Calculated properties

compound; symmetry; theory; mean electron effective mass [m_e]
Hf₃Si₃N₈; #5; DFT (PBEsol); 0.63